{"compound": "CoCl₂(101̄4) facet", "system": "top Co atom (originally bonded to 5 Cl) carrying 1 CO, 1.49 nm² cell", "method": "r2SCAN+rVV10", "remark": "another spin state is close in energy", "Bader charge of the Co atom [e]": 1.23, "total Bader charge of the ligands [e]": -0.02, "outward displacement of the Co atom [Å]": 0.32, "length of the Co atom's shortest bond to the surface [Å]": 2.40, "number of the Co atom's remaining bonds to the surface": 5}
{"compound": "alpha-aluminum fluoride", "space_group": "R3̄c", "system": "Co on the Al site", "method": "DFT-r2SCAN", "Bader charge of the Co atom (defect charge 0) [e]": 2.03, "Bader charge of the Co atom (defect charge -1) [e]": 1.57}
{"compound": "Co(0001) slab with an adatom", "system": "added Co atom (originally bonded to 3 Co) carrying 4 CO, 1.31 nm² cell", "method": "r2SCAN+rVV10", "remark": "a state may be metastable", "Bader charge of the Co atom [e]": 0.55, "total Bader charge of the ligands [e]": -2.07, "outward displacement of the Co atom [Å]": 0.24, "length of the Co atom's shortest bond to the surface [Å]": 2.37, "number of the Co atom's remaining bonds to the surface": 3}
{"compound": "bare CoO(100)", "system": "top Co atom (originally bonded to 5 O) carrying 1 HCOO (the surface has 1 H on its O atoms), 1.42 nm² cell", "method": "r2SCAN+rVV10", "Bader charge of the Co atom [e]": 1.34, "total Bader charge of the ligands [e]": -0.76, "outward displacement of the Co atom [Å]": 0.13, "length of the Co atom's shortest bond to the surface [Å]": 2.06, "number of the Co atom's remaining bonds to the surface": 4}
{"compound": "2H-tungsten diselenide", "system": "Co on the W site", "method": "r2SCAN+rVV10", "Bader charge of the Co atom (defect charge +1) [e]": 0.48, "Bader charge of the Co atom (defect charge 0) [e]": 0.59, "Bader charge of the Co atom (defect charge -1) [e]": 0.65, "Bader charge of the Co atom (defect charge -2) [e]": 0.75}
{"compound": "interstitial cobalt within the layer of free-standing single-layer 2H-MoTe₂", "method": "DFT-HSE06", "remark": "such sites, shapes and spins missed their lab check", "Bader charge of the Co atom (charge -2) [e]": 0.01}
{"compound": "aluminum nitride", "system": "Co interstitial", "method": "DFT-r2SCAN", "Bader charge of the Co atom (defect charge +3) [e]": 0.86, "Bader charge of the Co atom (defect charge +1) [e]": 0.31, "Bader charge of the Co atom (defect charge 0) [e]": -0.39, "Bader charge of the Co atom (defect charge -1) [e]": -0.98}
{"compound": "CuAu-ordered AlAs₂Ga", "system": "Co on the Al site, an ordered alloy", "method": "DFT-r2SCAN", "Bader charge of the Co atom (defect charge +2) [e]": 0.29, "Bader charge of the Co atom (defect charge -1) [e]": 0.55}